formula & case & theory & remark & thermochemical threshold energy at 0 K [eV] \\
\hline
gas-phase electron-impact dissociative ionization e + ClF4 → ClF3⁺ + F + 2e & - & ωB97M-V//ωB97X-D3(BJ) & not checked against measurements & 12.90 \\
dissociative electron attachment to gas-phase TiCl2I yielding I⁻ and TiCl2 & - & ωB97M-V//ωB97X-D3(BJ) & not checked against measurements & -0.12 \\
gas-phase dissociative ionization e⁻ + Hf(CF3)(OMe)3 → Hf(OMe)3 + CF3⁺ + 2 e⁻ & - & ωB97M-V//ωB97X-D3(BJ) & not checked against measurements & 12.54 \\
the gas-phase ion-pair formation e⁻ + c-C6H12 → C6H11⁺ (SMILES [CH]1CCCCC1) + H⁻ + e⁻ & parent molecule: cyclohexane & r2SCAN-D4//ωB97X-D3(BJ) & not checked against measurements & 10.32 \\
gas-phase electron-impact dissociative ionization e + TiClBr3 → TiClBr2⁺ + Br + 2e & - & ωB97M-V//ωB97X-D3(BJ) & not checked against measurements & 11.86 \\
gas-phase dissociative ionization e⁻ + n-C3F7 → C3F6 + F⁺ + 2 e⁻ & parent molecule: heptafluoropropyl radical & r2SCAN-D4//ωB97X-D3(BJ) & not checked against measurements & 20.24 \\
gas-phase electron-impact dissociative ionization e + TaCl2Br3 → TaClBr3⁺ + Cl + 2e & - & ωB97M-V//ωB97X-D3(BJ) & not checked against measurements & 10.53 \\
gas-phase ion-pair formation e⁻ + AlHEt → AlH⁻ + C2H5⁺ + e⁻ & - & B2GP-PLYP-D3(BJ)//ωB97X-D3(BJ) & not checked against measurements & 9.69 \\
dissociative electron ionisation of isolated HfCl3(NCO) (products: HfCl3, NCO⁺, 2 e⁻) & - & r2SCAN-D4//ωB97X-D3(BJ) & not checked against measurements & 17.10 \\
gas-phase ion-pair formation e⁻ + InH2Me → InH2⁺ + CH3⁻ + e⁻ & - & PBE0-D3(BJ)//ωB97X-D3(BJ) & not checked against measurements & 9.41 \\
gas-phase ion-pair formation e⁻ + EtC≡CEt → CH3CH2CCCH2⁺ + CH3⁻ + e⁻ & parent molecule: 3-hexyne & CCSD(T)//ωB97X-D3(BJ) & not checked against measurements & 11.03 \\
gas-phase electron-impact dissociative ionization e + InF2Br → InFBr⁺ + F + 2e & - & r2SCAN-D4//ωB97X-D3(BJ) & not checked against measurements & 12.78 \\
dissociative electron ionisation of isolated Mn(CO)3 (products: Mn(CO)2, CO⁺, 2 e⁻) & - & CCSD(T)//ωB97X-D3(BJ) & not checked against measurements; spin-contaminated & 14.96 \\
gas-phase electron-impact dissociative ionization e + GaH(NH3) → Ga(NH3)⁺ + H + 2e & - & B2GP-PLYP-D3(BJ)//ωB97X-D3(BJ) & not checked against measurements & 7.69 \\
the gas-phase ion-pair formation e⁻ + SnMe(OMe)2 → Sn(OMe)2⁺ (rearranged) + CH3⁻ + e⁻ & - & r2SCAN-D4//ωB97X-D3(BJ) & not checked against measurements & 9.14 \\
gas-phase dissociative ionization e⁻ + SiMeCl3 → SiCl3 + CH3⁺ + 2 e⁻ & - & PBE0-D3(BJ)//ωB97X-D3(BJ) & not checked against measurements & 13.85 \\
the gas-phase dissociative electron attachment e⁻ + Hacac → CH3C(O)CHC(CH2)OH + H⁻ & parent molecule: acetylacetone (enol) & PBE0-D3(BJ)//ωB97X-D3(BJ) & not checked against measurements & 3.16 \\
the gas-phase dissociative ionization e⁻ + Zn(allyl)Me → ZnMe⁺ + allyl + 2 e⁻ & - & CCSD(T)//ωB97X-D3(BJ) & not checked against measurements & 9.84 \\
gas-phase electron-impact dissociative ionization e + BFI2 → BI2⁺ + F + 2e & - & PBE0-D3(BJ)//ωB97X-D3(BJ) & not checked against measurements & 13.61 \\
the gas-phase dissociative ionization e⁻ + InBr3(C2H4) → InBr3⁺ + C2H4 + 2 e⁻ & - & r2SCAN-D4//ωB97X-D3(BJ) & not checked against measurements & 10.53 \\
the gas-phase dissociative electron attachment e⁻ + Sc(SH) → Sc + SH⁻ & - & PBE0-D3(BJ)//ωB97X-D3(BJ) & not checked against measurements; a ground state's spin is unsure & 1.16 \\
gas-phase dissociative ionization e⁻ + CH2OMe → HCHO + CH3⁺ + 2 e⁻ & parent molecule: methoxymethyl radical & CCSD(T)//ωB97X-D3(BJ) & not checked against measurements & 10.10 \\
gas-phase dissociative electron attachment e⁻ + Sn(acac) → Sn + acac⁻ & acac: acetylacetonato & ωB97M-V//ωB97X-D3(BJ) & not checked against measurements; an atom's spin-orbit lowering may be too small & 0.83 \\
gas-phase dissociative electron attachment e⁻ + SrMe → Sr + CH3⁻ & - & PBE0-D3(BJ)//ωB97X-D3(BJ) & not checked against measurements & 1.60 \\
the gas-phase dissociative electron attachment e⁻ + GeFBr3 → GeBr3⁻ + F & - & ωB97M-V//ωB97X-D3(BJ) & not checked against measurements & 1.06 \\
gas-phase dissociative ionization e⁻ + Si(OMe)3(OiPr) → Si(OMe)3⁺ + OiPr + 2 e⁻ & - & PBE0-D3(BJ)//ωB97X-D3(BJ) & not checked against measurements & 11.29 \\
the gas-phase dissociative ionization e⁻ + Zn(acac) → Zn⁺ + acac + 2 e⁻ & acac: acetylacetonato & r2SCAN-D4//ωB97X-D3(BJ) & not checked against measurements & 11.29 \\
gas-phase reaction e + GaFCl2 → GaCl2 + F⁺ + 2e & - & PBE0-D3(BJ)//ωB97X-D3(BJ) & not checked against measurements & 22.42 \\
gas-phase ion-pair formation e⁻ + GeHEt → GeEt⁺ + H⁻ + e⁻ & - & r2SCAN-D4//ωB97X-D3(BJ) & not checked against measurements & 9.05 \\
electron-attachment-induced fragmentation of vapor-phase IrHCl3 into IrHCl2⁻ and neutral Cl & - & CCSD(T)//ωB97X-D3(BJ) & not checked against measurements & -0.67 \\
gas-phase Co(CO)⁺ production via e⁻ + Co(CO)2 → Co(CO)⁺ + CO + 2e⁻ & - & B2GP-PLYP-D3(BJ)//ωB97X-D3(BJ) & not checked against measurements; spin-contaminated & 9.48 \\
gas-phase Co(CO)4⁺ production via e⁻ + Co(SiH3)(CO)4 → Co(CO)4⁺ + SiH3 + 2e⁻ & - & ωB97M-V//ωB97X-D3(BJ) & not checked against measurements; far from the other functionals; the double hybrid and the other functionals disagree; a ground state's spin is unsure & 9.32 \\